Calculated properties

1. HgCd2Te3 (space group Imm2): Stillinger-Weber (force field) G_Hill 17.96 GPa, E_Hill 47.23 GPa, polycrystalline Poisson's ratio ν (Hill average) 0.315, longitudinal sound velocity v_l (polycrystalline) 3.173 km s⁻¹, aggregate shear-wave velocity V_S 1.650 km s⁻¹, θ_D from the mean sound velocity 169.8 K
2. LiBa2CuP2 (space group P-6m2): PET-OMat-S (machine-learned potential) G_Hill 32.45 GPa, E_Hill 79.35 GPa, elastic stiffness c11 94.09 GPa, elastic stiffness c12 29.65 GPa, elastic stiffness c13 23.78 GPa, elastic stiffness c33 87.58 GPa